Calculated properties

Q: What does the study of doping limits (r²SCAN+rVV10, against HSE06's band edges) give for ordered MgTe0.75S0.25 (Pmm2, #25)?
A: The upper limit of the Fermi level under n-type doping, measured down from the CBM is -0.47 eV and the p-type dopability limit above the valence band edge is 0.14 eV.

Q: What does the study of doping limits (r²SCAN, against HSE06's band edges) give for Ga2GeS (I-42d, #122)?
A: The upper limit of the Fermi level under n-type doping, measured down from the CBM is 0.29 eV and the p-type dopability limit above the valence band edge is 0.21 eV.

Task: estimate the the study of doping limits (r²SCAN+rVV10, against HSE06's band edges) result for Na3TaSe4 (P-421c).
Answer: upper limit of the Fermi level under n-type doping, measured down from the CBM 0.50 eV

Q: What does the study of doping limits (r²SCAN+rVV10, against HSE06's band edges) give for ordered In0.5Ga0.5Te (Pbca, #61)?
A: The upper limit of the Fermi level under n-type doping, measured down from the CBM is -0.37 eV and the p-type dopability limit above the valence band edge is -0.71 eV.